Computed values

formula & symmetry & system & measured & functional & remark & result \\
\hline
Ba2ScTaO6 & Pmm2 & neutral O vacancy (site 4 of 5), 30-atom cell, from the pure elements & - & MACE-MPA-0 (machine-learned potential) & - & formation energy 6.35 eV \\
η-AuSn$_{4}$(110) & #68 & 11.6 Å thin film & - & DFT (PBEsol) & - & workfunction 4.19 eV \\
tetragonal ZrO$_{2}$(101) & - & 11.8 Å thin film & ZrO2 (phase not stated): electron affinity 2.4 eV & DFT (PBEsol) & - & CBM depth below vacuum 3.20 eV \\
δ′-NbN(10$\bar{1}$0) & #194 & 12.8 Å thin film & NbN (phase not stated): work function 3.92 eV & DFT (LDA) & - & workfunction 3.85 eV \\
Bi3Y2LuO9 & P31m & - & - & DFT (PBE) & - & E$_{f}$ -2.33 eV/atom \\
BaCa$_{2}$Sb$_{2}$(11$\bar{2}$0) & #164 & 10.2 Å thin film & - & HSE06@PBE & - & calculated lowest direct bandgap 1.952 eV \\
TaPbS2 & P-6m2 & - & - & DFT (PBE) & doubtful & DOS near E$_{F}$ (about ±0.4 eV) 0.308 states/eV per atom \\
VCrH(010) & #8 & 5.8 Å thin film & - & DFT (PBE) & doubtful & workfunction 3.83 eV \\
Zn$_{2}$SiO$_{4}$ phase II & - & Ag-on-Zn substitution, substitution level 1/8 & - & SevenNet-0 (machine-learned potential) & - & energy of substitution 3.47 eV \\
ScCu$_{2}$AlO$_{4}$(010) & #12 & 7.6 Å thin film & - & DFT (PBEsol) & - & mean nearest-neighbor separation 1.851 Å; extent of the slab's atomic coordinates along the surface normal 6.244 Å; min. internuclear distance 1.746 Å \\
ordered In$_{0.5}$Al$_{0.5}$P & #8 & - & - & DFT (r2SCAN) & - & hole effective mass m$_{h}$* harmonically averaged over directions 0.366 mₑ \\
ordered Sc$_{0.4}$In$_{0.2}$Al$_{0.2}$Ga$_{0.2}$N & #12 & - & - & DFT (r2SCAN) & doubtful: it includes the strain energy of another functional's geometry & ΔE$_{mix}$ vs. R$\bar{3}$m Sc$_{2}$InAl$_{2}$N$_{5}$ and R$\bar{3}$m Sc$_{2}$InGa$_{2}$N$_{5}$ 3.627 meV atom⁻¹ \\
rutile GeO2 & P42/mnm & (100) surface, 6.6 Å film & - & DFT (LDA) & - & ionization energy 8.76 eV \\
NiSi(100) & #59 & 7.4 Å thin film & - & DFT (PBE) & - & DOS near E$_{F}$ (about ±0.2 eV) 0.443 states/eV per atom \\
BiSbSe$_{3}$ & #160 & free-standing 2D crystal, 3-layer & - & PBE+D3(BJ) & - & mean nearest-neighbor separation 2.860 Å; distance between the outermost atomic planes 25.88 Å; average interlayer spacing 9.468 Å \\
InGaZnO$_{4}$(11$\bar{2}$0) & #160 & 5.0 Å thin film & bulk InGaZnO4 (R-3m): band gap 3.5 eV (single crystal) & PBEsol+D3(BJ) & - & calculated lowest direct bandgap 1.281 eV \\